According to RPBE on rescaled r²SCAN geometries, a free-standing 0.95 nm thick (110) film of Ir (Fm-3m) (7 atomic layers, 300 K, current along [1-10]) (remark: not checked against measurements) has a G$_{ball}$/W (ΔE$_F$ = -0.2 eV) of 19.8 G₀/nm, a G$_{ball}$/W (ΔE$_F$ = -0.1 eV) of 20.6 G₀/nm, a G$_{ball}$/W (ΔE$_F$ = +0.1 eV) of 18.8 G₀/nm and a G$_{ball}$/W (ΔE$_F$ = +0.2 eV) of 19.5 G₀/nm. According to r²SCAN molecular dynamics, the O primary knock-on atom (PKA) in HfO$_2$ (monoclinic baddeleyite structure, axes a < b < c, β = 99°, bonded to 4 Hf, 192-atom cell at 0 K, kicked along [0.17 -1 0.28], 30° from pointing at a bonded neighbour, on a line that passes 1.1 Å from the Hf atom 1.9 Å ahead, one trajectory after a recoil of 35.7 eV) has a distance between the recoiling atom and its original site 27.34 fs into the recoil of 2.82 Å, a distance between the recoiling atom and its original site 41.64 fs into the recoil of 2.43 Å, a distance between the recoiling atom and its original site 61.53 fs into the recoil of 2.35 Å, a distance between the recoiling atom and its original site 93.53 fs into the recoil of 2.12 Å, a distance between the recoiling atom and its original site 139.62 fs into the recoil of 1.30 Å and a distance between the recoiling atom and its original site 208.91 fs into the recoil of 0.89 Å. At the r2SCAN meta-GGA level, SiGe (F-43m) with P replacing 3.12% of the Ge atoms (7.3×10²⁰ cm⁻³) (ordered alloy, periodic array of neutral dopants, at the undoped r2SCAN lattice, no spin-orbit coupling) (remark: not checked against measurements) shows a CBM-referenced L-valley energy of the dopant-free host of 0.421 eV and a shift of the L-point conduction band valley relative to E$_C$ after doping of 0.007 eV. According to HSE06 hybrid DFT, amorphous InGaZnO$_4$ with one O atom replaced by N (mean over sites) (remark: a learned potential made the glass; not checked against measurements, and a related check on crystals missed; a single hole may be bound too weakly) has a correlation energy U including structural relaxation of 0.16 eV. According to HSE06 ΔSCF on r²SCAN geometries, an In atom (with a share of the trapped electrons; neighbours O at 2.15, 2.17, 2.51 and 2.52 Å; nearest metal In at 3.09 Å; 1.71 Å from the defect) at an O vacancy (charge 0; the missing O was bonded to 3 In; nearest metals In at 1.7 Å, In at 2.1 Å, In at 2.3 Å, In at 3.3 Å and In at 4.0 Å) in In$_2$O$_3$ (amorphous) (remark: not checked against measurements; a learned potential made the glass; the structure isn't a minimum in HSE06; it may ionize in a larger cell) has an In 3d core-level binding energy shift relative to the In average in the defect-free film of -0.44 eV. According to rev-vdW-DF2, a single P_Al defect in the first atomic layer of NiAl(110) (Al/Ni termination) has a height h of P above the top atoms of the bare surface of -0.15 Å, a displacement Δr of P from its nominal lattice site of 0.15 Å, a d$_{min}$(P–Ni) of 2.38 Å, a q$_{Bader}$(P) of -0.48 e and a Δr$_{max}$ (host atoms) of 0.12 Å. According to rev-vdW-DF2, the Cl_Ni defect 5.0 Å beneath the Ni/Si-terminated (010) surface of NiSi (axes b < a < c) has a height h of Cl above the top atoms of the bare surface of -4.86 Å, a displacement Δr of Cl from its nominal lattice site of 0.72 Å, a d$_{min}$(Cl–Ni) of 2.20 Å, a d$_{min}$(Cl–Si) of 2.36 Å, a q$_{Bader}$(Cl) of -0.79 e and a Δr$_{max}$ (host atoms) of 0.70 Å. At the B2GP-PLYP-D3(BJ)//ωB97X-D3(BJ) level, the gas-phase dissociative electron attachment e⁻ + BCl(NEt2) → BCl⁻ + NEt2 (remark: not checked against measurements) shows a 0 K thermochemical limit for the reaction of 3.83 eV. At the rev-vdW-DF2//r²SCAN+rVV10 level, hexafluorobutadiene adsorbed on AlN(0001), with NH2 on three in four of the top Al atoms and NH3 on the rest (coverage 1.00 per nm², reacted: split into C4HF5 (with H from the surface, on N) and F (unbound), 1 C-F bond opened) (remark: not checked against measurements; the slab has an unscreened polarization field; other products may be lower) shows an E$_{ads}$ for reactive adsorption from the gas phase (negative if exothermic) of -2.30 eV. At the a collision-limit estimate on ωB97M(2)//PBE0-D3(BJ) level, the gas-phase reaction ZrF4(NCMe) → ZrF4 + MeCN (NCMe: acetonitrile) (remark: not checked against measurements) shows a log10(k∞,max/s⁻¹) at 200 °C of 8.7, a log10(k∞,max/s⁻¹) at 300 °C of 10.1 and a log10(k∞,max/s⁻¹) at 400 °C of 11.1. At the rev-vdW-DF2 level, CH$_2$CH$_2$OH* → CH$_2$CHOH* + H* on Ni(111) shows a length of the breaking C-H bond in the transition state of 1.42 Å, a modulus of the imaginary harmonic frequency of the transition structure on a rigid slab of 824 1/cm, a total net Bader charge of the adsorbed species in the TS geometry of -0.29 e and a ZPE(TS) − ZPE(reactant state) of -0.20 eV. According to r2SCAN meta-GGA, wurtzite AlN with 16.7% La on the cation sublattice ((0001) film at -2% biaxial strain, one quasi-random Al40La8N48 cell, single domain) (remark: not checked against measurements) has a piezoelectric tensor element e33 of 0.82 C m⁻², a piezoelectric tensor element e31 of -0.68 C m⁻², a piezoelectric tensor element e15 of -0.68 C m⁻² and a clamped-film piezoelectric coefficient e$_{31}$,f of -0.95 C m⁻². According to PBEsol on r²SCAN+rVV10 geometries, a free-standing (101) film of 8 cation layers cut from polar orthorhombic (Pca21) ZrO2 (polar axis c, with 1 × (F⁻ added on the positive face and O replaced by F on the negative face) per 37 Å² cell) (remark: not checked against measurements) has a γ$_{surf}$ (mean of both faces, relative to the crystal and free HF and H2O at 0 K) of 1.0 J m⁻², an energy with respect to the bulk monoclinic (P21/c) phase and isolated HF and H$_2$O molecules at 0 K of 327.8 meV per cation, a relative energy of the parent bulk polymorph, referenced to bulk monoclinic P21/c of 52.3 meV per cation, a reaction energy ΔE$_r$ of the bare film with HF, releasing H$_2$O, per pair of charges placed on the faces (negative if exothermic) of -3.848 eV and a difference in vacuum energy level, positively poled face minus negatively poled face of -0.64 eV. At the DFT (PBEsol) level, the surface step with line direction [001] on the (110) plane of Cu (Fm$\bar{3}$m, #225) (unreconstructed, one layer high, from the vicinal (210) surface with terraces 3.8 Å wide, for the Cu atom with 11 neighbours within 3.03 Å) shows an outward relaxation perpendicular to the vicinal surface relative to the bulk-terminated position of 0.04 Å, an average bond length change relative to bulk of -0.4 % and a centroid of the occupied d-projected DOS with respect to E$_F$ of -2.82 eV. According to ωB97M-V//r²SCAN+rVV10, the reaction O-[C6H15Si]* + Hf(NMe2)4 → O-Hf(NMe2)3* + [C6H15Si]NMe2 (Hf(NMe2)4 = tetrakis(dimethylamido)hafnium) at a full inhibitor layer of butyl(dimethylamino)dimethylsilane (bound by SiMe2(nBu)(NMe2) + H* → SiC6H15* + C2H7N; 2.1 per nm²) on a-SiO$_2$ slab with 4.1 surface OH per nm² (1.45 nm² cell) (remark: not checked against measurements; from a constrained structure, not a true saddle; one patch of a glass that a learned potential made; the slab has a lower form; the true top may be higher) has a transition-state energy relative to the separated reactants of 0.68 eV and a ΔE‡ (from the adsorbed state) of 1.60 eV. At the rev-vdW-DF2 level, the cyclic fragment cyclo[C(CH$_2$CH$_3$)(SiCl$_3$)CHCHCHCH] on the Si-terminated IrSi(011) slab (cell axes b < a < c) shows a minimum adsorbate–surface C–Si distance of 1.93 Å, a minimum adsorbate–surface C–Ir distance of 2.29 Å, a length of the longest C-C bond within the adsorbed species of 1.57 Å, a length of the C–Si bond in the adsorbed state of 1.91 Å and a length of the Si–Cl bond in the adsorbed state of 2.06 Å.